Within LAK on r2SCAN geometries, GaAs (F-43m) at a substitutional Ge doping level of 8.1×10²⁰ cm⁻³ (As-site dopant fraction x = 3.7%) (periodic neutral impurities, r2SCAN lattice of the undoped host, spin-orbit coupling neglected) (remark: the same calculation in HSE06 missed its lab check) is found to have an optical band gap widening of the undoped host with the same number of holes in the rigid-band model of 0.454 eV, a rigid-band optical mass of the undoped host at the same hole density of 0.431 m_e and a bare plasma frequency ωp of the pristine host under rigid-band p-type doping to the same carrier density of 1.61 eV.
Zn-substituted GaAs (F-43m, Ga-site dopant fraction 6.25%, dopant concentration 1.4×10²¹ cm⁻³) (periodic neutral impurities, r2SCAN lattice of the undoped host, spin-orbit coupling neglected) was studied in r²SCAN (remark: the same calculation in HSE06 missed its lab check), where its optical band gap widening of the undoped host with the same number of holes in the rigid-band model equals 0.641 eV, its rigid-band optical mass of the undoped host at the same hole density equals 0.435 m_e and its bare plasma frequency ωp of the pristine host under rigid-band p-type doping to the same carrier density equals 2.09 eV.
InAs (F-43m) at a substitutional Ge doping level of 6.6×10²⁰ cm⁻³ (As-site dopant fraction x = 3.7%) (neutral dopants in a periodic supercell, lattice constants fixed at the undoped r2SCAN+rVV10 values, without SOC) was studied in LAK on r2SCAN geometries (remark: the same calculation in HSE06 missed its lab check), where its optical band gap widening of the undoped host with the same number of holes in the rigid-band model equals 0.382 eV, its rigid-band optical mass of the undoped host at the same hole density equals 0.494 m_e and its bare plasma frequency ωp of the pristine host under rigid-band p-type doping to the same carrier density equals 1.35 eV.
Within HSE06 on r2SCAN geometries, In2O3 (Ia-3) with Ti on 6.25% of the In sites (1.9×10²¹ cm⁻³) (periodic array of neutral dopants, site beside 6 O, at the undoped r2SCAN lattice, site symmetry 2, no spin-orbit coupling) (remark: this method missed its lab check; another form is close in energy, and other methods may prefer it) is found to have a shift of the absorption onset to higher energy on filling the rigid bands of the undoped host with as many electrons of 1.735 eV, a rigid-band conductivity effective mass of the pure host at the same free-electron density of 0.440 m_e and a bare plasma energy for the same number of electrons in the rigid bands of the undoped host of 2.45 eV.
InP (F-43m) at a substitutional Se doping level of 7.3×10²⁰ cm⁻³ (P-site dopant fraction x = 3.7%) (neutral dopants in a periodic supercell, lattice constants fixed at the undoped r2SCAN+rVV10 values, without SOC) was studied in HSE06 on r2SCAN geometries (remark: this method missed its lab check), where its shift of the absorption onset to higher energy on filling the rigid bands of the undoped host with as many electrons equals 1.114 eV, its rigid-band conductivity effective mass of the pure host at the same free-electron density equals 0.273 m_e and its bare plasma energy for the same number of electrons in the rigid bands of the undoped host equals 1.92 eV.
Ia-3 In₂O₃ with 9.5×10²⁰ Nb atoms/cm³ occupying 3.12% of the In positions (neutral dopant in a periodic supercell, site coordinated by 6 O, undoped r2SCAN lattice parameters, site symmetry 2, without SOC) was studied in LAK on r2SCAN geometries (remark: the same calculation in HSE06 missed its lab check; another form is close in energy, and other methods may prefer it), where its shift of the absorption onset to higher energy on filling the rigid bands of the undoped host with as many electrons equals 1.680 eV, its rigid-band conductivity effective mass of the pure host at the same free-electron density equals 0.463 m_e and its bare plasma energy for the same number of electrons in the rigid bands of the undoped host equals 2.39 eV.
Within r²SCAN, Sc-substituted ZnO (P63mc, Zn-site dopant fraction 2.78%, dopant concentration 1.2×10²¹ cm⁻³) (periodic neutral impurities, r2SCAN lattice of the undoped host, spin-orbit coupling neglected) (remark: the same calculation in HSE06 missed its lab check) is found to have a shift of the absorption onset to higher energy on filling the rigid bands of the undoped host with as many electrons of 1.353 eV, a rigid-band conductivity effective mass of the pure host at the same free-electron density of 0.470 m_e and a bare plasma energy for the same number of electrons in the rigid bands of the undoped host of 1.86 eV.
Within TASK on r2SCAN geometries, GaAs (F-43m) with S on 3.7% of the As sites (8.1×10²⁰ cm⁻³) (periodic array of neutral dopants, at the undoped r2SCAN lattice, no spin-orbit coupling) (remark: the same calculation in HSE06 missed its lab check; the sampled k-points may miss some valleys) is found to have a shift of the absorption edge to higher energy in the dopant-free host with the same number of extra electrons in jellium of 0.741 eV, an optical effective mass for the same electron doping modelled by a uniform neutralising background instead of dopants of 0.213 m_e and a Drude plasma frequency of the pristine host with the same electron concentration and a uniform compensating background of 2.29 eV.
InAs (F-43m) at a substitutional Se doping level of 6.6×10²⁰ cm⁻³ (As-site dopant fraction x = 3.7%) (neutral dopants in a periodic supercell, lattice constants fixed at the undoped r2SCAN+rVV10 values, without SOC) was studied in HSE06 on r2SCAN geometries (remark: this method missed its lab check), where its shift of the absorption onset to higher energy on filling the rigid bands of the undoped host with as many electrons equals 1.514 eV, its rigid-band conductivity effective mass of the pure host at the same free-electron density equals 0.233 m_e and its bare plasma energy for the same number of electrons in the rigid bands of the undoped host equals 1.97 eV.
GaN:Zn (P6_3mc, N_Zn = 6.1×10²⁰ cm⁻³, substitutional on 1.39% of the Ga sublattice) (periodic neutral impurities, r2SCAN lattice of the undoped host, spin-orbit coupling neglected) was studied in r²SCAN (remark: the same calculation in HSE06 missed its lab check), where its optical band gap widening of the undoped host with the same number of holes in the rigid-band model equals 0.171 eV, its rigid-band optical mass of the undoped host at the same hole density equals 1.48 m_e and its bare plasma frequency ωp of the pristine host under rigid-band p-type doping to the same carrier density equals 0.755 eV.
Within LAK on r2SCAN geometries, rhombohedral InGaZnO₄ (R3m) with Ta substituting for 11.1% of the Ga (1.4×10²¹ dopants per cm³) (crystal with separate Ga and Zn layers, neutral dopants in a periodic supercell, undoped r2SCAN lattice parameters, without SOC) (remark: the same calculation in HSE06 missed its lab check) is found to have a shift of the absorption onset to higher energy on filling the rigid bands of the undoped host with as many electrons of 1.854 eV, a rigid-band conductivity effective mass of the pure host at the same free-electron density of 0.627 m_e and a bare plasma energy for the same number of electrons in the rigid bands of the undoped host of 2.45 eV.
Within r²SCAN, ZnO:Si (P6_3mc, N_Si = 5.9×10²⁰ cm⁻³, substitutional on 1.39% of the Zn sublattice) (periodic neutral impurities, r2SCAN lattice of the undoped host, spin-orbit coupling neglected) (remark: the same calculation in HSE06 missed its lab check) is found to have a shift of the absorption onset to higher energy on filling the rigid bands of the undoped host with as many electrons of 1.353 eV, a rigid-band conductivity effective mass of the pure host at the same free-electron density of 0.470 m_e and a bare plasma energy for the same number of electrons in the rigid bands of the undoped host of 1.86 eV.
Within TASK on r2SCAN geometries, Ge (Fd-3m) with In on 1.85% of the Ge sites (8.1×10²⁰ cm⁻³) (periodic array of neutral dopants, at the undoped r2SCAN lattice, no spin-orbit coupling, conduction band edge taken at L) (remark: the same calculation in HSE06 missed its lab check) is found to have a shift of the absorption edge to higher energy of 0.608 eV, a hole Drude effective mass of 0.276 m_e and a bare plasma energy of 2.01 eV.